DFT results

An O atom (bonded to 1 In and 2 Zn; 3.78 Å from the defect) at an O vacancy holding one H (charge -1; as H on metal; the missing O was bonded to 1 In and 2 Ga; nearest metals Ga at 1.6 Å, In at 1.6 Å, Ga at 2.2 Å, In at 3.1 Å and Ga at 3.6 Å) in amorphous InGaZnO4 (cooled at 3 K/ps) was studied in DFT-r2SCAN (remark: not checked against measurements; a learned potential made the glass; metals trap two of the electrons, and in HSE06 such forms are almost never as stable as charge +1; without the cell's charged background, about 0.2 eV higher per unit of positive charge; with the core hole its sign may differ), where its initial-state O 1s binding-energy shift (relative to its element's mean in the defect-free film) equals -0.50 eV and its initial-state O 1s binding-energy shift (relative to the same atom without the defect) equals -0.23 eV.
Within DFT-r2SCAN, an O atom (bonded to 1 In and 3 Zn; 2.93 Å from the defect) at an O vacancy holding two H (charge 0; as two H on metals; the missing O was bonded to 2 In and 2 Zn; nearest metals In at 2.1 Å, Zn at 2.2 Å, Zn at 2.3 Å, In at 2.3 Å and Zn at 3.3 Å) in amorphous In-Zn mixed oxide with a molar In-to-Zn ratio of 2:1 (remark: not checked against measurements; a learned potential made the glass; with the core hole its sign may differ) is found to have an initial-state O 1s binding-energy shift (relative to its element's mean in the defect-free film) of 0.08 eV and an initial-state O 1s binding-energy shift (relative to the same atom without the defect) of -0.09 eV.
Within DFT-r2SCAN, an O atom (bonded to 1 In and 3 Zn; 3.51 Å from the defect) at an O vacancy (charge +2; the missing O was bonded to 3 In; nearest metals In at 2.1 Å, In at 2.3 Å, In at 2.9 Å, Zn at 2.9 Å and Zn at 3.1 Å) in amorphous In-Zn mixed oxide with a molar In-to-Zn ratio of 1:5 (remark: not checked against measurements; a learned potential made the glass; includes a lasting rearrangement of the glass; without the cell's charged background, about 0.2 eV higher per unit of positive charge; with the core hole its sign may differ) is found to have an initial-state O 1s binding-energy shift (relative to its element's mean in the defect-free film) of -0.25 eV and an initial-state O 1s binding-energy shift (relative to the same atom without the defect) of -0.40 eV.